Computed values

According to PBE barriers and bonds in kinetic Monte Carlo, Ag on Ag(100) at +2% strain, at 360 K and 30 ML/s has a log₁₀ of the island number density in cm⁻² of 12.86 and an uncovered fraction of the seed surface after depositing 1 ML of 5.95 %.
At the PBE barriers and bonds in kinetic Monte Carlo level, the Cu film deposited at 0.01 ML/s on the Rh(100) substrate held at 300 K shows a log₁₀ of the island number density in cm⁻² of 12.94 and an uncovered fraction of the seed surface after depositing 1 ML of 7.10 %.
According to PBE barriers and bonds in kinetic Monte Carlo, Pd on Pd(100), at 480 K and 0.1 ML/s has a log₁₀ of the island number density in cm⁻² of 12.19 and an uncovered fraction of the seed surface after depositing 1 ML of 6.58 %.
At the PBE barriers and bonds in kinetic Monte Carlo level, Rh-on-Rh(100) growth (substrate temperature 490 K, deposition rate 0.03 ML/s) shows a log₁₀ of the island number density in cm⁻² of 12.84 and an uncovered fraction of the seed surface after depositing 1 ML of 12.3 %.
At the PBE barriers and bonds in kinetic Monte Carlo level, aluminum homoepitaxy on the (100) surface with −2% lattice strain, a growth temperature of 320 K and a growth rate of 2 ML/s shows a log₁₀ of the island number density in cm⁻² of 12.88 and an uncovered fraction of the seed surface after depositing 1 ML of 8.30 %.
According to PBE barriers and bonds in kinetic Monte Carlo, Cu on Pd(100) at −2% strain, at 550 K and 6.2 ML/s has a log₁₀ of the island number density in cm⁻² of 12.13 and an uncovered fraction of the seed surface after depositing 1 ML of 0.551 %.
At the PBE barriers and bonds in kinetic Monte Carlo level, the Au film deposited at 0.2 ML/s on the Pd(100) substrate held at 340 K shows a log₁₀ of the island number density in cm⁻² of 12.67 and an uncovered fraction of the seed surface after depositing 1 ML of 3.70 %.
At the PBE barriers and bonds in kinetic Monte Carlo level, the Ag film deposited at 0.2 ML/s on the Pd(100) substrate held at 250 K shows a log₁₀ of the island number density in cm⁻² of 13.06 and an uncovered fraction of the seed surface after depositing 1 ML of 15.6 %.